Calculated properties

DD-PBE0 on HSE06 geometries predicts that a Sc-for-Hf substitution adjacent to a Si-for-Hf substitution in ferroelectric orthorhombic HfO2 (charge -2, spin 1/2, about C1 symmetry, nucleus: Hf with 7 O at 2.09 to 2.23 Å, 3.32 Å from the atom with the most spin) (remark: the electron may be partly the host's own) has a Voronoi spin population of the atom of 0.004 electrons. r2SCAN on HSE06 geometries gives a Sc-for-Si substitution adjacent to a C vacancy in 4H-CSi (P63mc) (4H polytype, charge -2, spin 1/2, on the hexagonal site of C and the quasi-cubic site of Si, about Cs symmetry, nucleus: Si with 4 C at 1.87 to 1.89 Å, 5.83 Å from the atom with the most spin, mean of 2 alike) a Voronoi spin population of the atom of 0.003 electrons. DD-PBE0 on HSE06 geometries predicts that Bi at a substitutional site adjacent to a Si interstitial in Si (charge 0, spin 1/2, about Cs symmetry, nucleus: Si with 4 Si at 2.29 to 2.45 Å and 1 Bi at 3.06 Å, part of the defect, 3.06 Å from the atom with the most spin) has a Voronoi spin population of the atom of 0.054 electrons. r2SCAN on HSE06 geometries predicts that a P-on-In antisite defect in InP (charge +1, spin 1/2, about C3v symmetry, nucleus: In with 4 P at 2.56 Å, 6.46 Å from the atom with the most spin, mean of 3 alike) (remark: its structure isn't quite that of the measured centre) has a Voronoi spin population of the atom of 0.006 electrons. DD-PBE0 on HSE06 geometries gives the Co interstitial in alpha-Al2O3 (R-3c) (charge 0, spin 1/2, about C1 symmetry, nucleus: Co with 4 O at 1.91 to 2.24 Å and 1 Al at 2.07 Å, part of the defect and with the most spin) (remark: this charge is never the stable one) a Voronoi spin population of the atom of 1.163 electrons. DD-PBE0 on HSE06 geometries predicts that a Co-for-Hf substitution in tetragonal HfO4Si (I41/amd) (charge -3, spin 1, about C2v symmetry, nucleus: Si with 4 O at 1.59 to 1.64 Å, 3.77 Å from the atom with the most spin, mean of 2 alike) has a Voronoi spin population of the atom of 0.000 electrons. DD-PBE0 on HSE06 geometries gives a Zn-for-La substitution in hexagonal La2O3 (P-3m1) (charge +1, spin 1, about Cs symmetry, nucleus: La with 7 O at 2.35 to 2.81 Å, 2.76 Å from the atom with the most spin, mean of 2 alike) (remark: a lower, rearranged state exists) a Voronoi spin population of the atom of -0.005 electrons. r2SCAN on HSE06 geometries predicts that a Rh-for-Zr substitution in monoclinic O2Zr (charge -2, spin 1/2, about C1 symmetry, nucleus: Rh with 5 O at 2.02 to 2.19 Å, part of the defect and with the most spin) (remark: this charge is never the stable one) has a Voronoi spin population of the atom of 0.809 electrons. r2SCAN on HSE06 geometries gives a Hf-for-Ga substitution in GaP (charge -1, spin 1, about C3v symmetry, nucleus: Ga with 4 P at 2.34 to 2.37 Å, 3.89 Å from the atom with the most spin, mean of 6 alike) a Voronoi spin population of the atom of 0.031 electrons. DD-PBE0 on HSE06 geometries gives a Ga-for-Sn substitution adjacent to a Ta-for-Sn substitution in rutile O2Sn (charge +1, spin 1/2, about Cs symmetry, nucleus: Sn with 6 O at 2.05 to 2.09 Å, 4.86 Å from the atom with the most spin, mean of 2 alike) a Voronoi spin population of the atom of 0.000 electrons. r2SCAN on HSE06 geometries predicts that a Hf-for-Si substitution adjacent to a Zr-for-Si substitution in alpha-quartz O2Si (P3221) (charge +1, spin 1/2, about C1 symmetry, nucleus: Si with 4 O at 1.59 to 1.63 Å, 3.53 Å from the atom with the most spin) has a Voronoi spin population of the atom of 0.000 electrons. HSE06 predicts that a La-for-Zr substitution adjacent to the H interstitial in HfO4Zr (Pc) (polar orthorhombic phase, Hf and Zr in alternate (001) planes, charge -1, spin 1/2, about C1 symmetry, nucleus: Hf with 7 O at 2.04 to 2.25 Å, 3.46 Å from the atom with the most spin) (remark: this charge is never the stable one) has a Voronoi spin population of the atom of 0.009 electrons and a d-orbital spin population in the atom's PAW sphere of 0.009 electrons.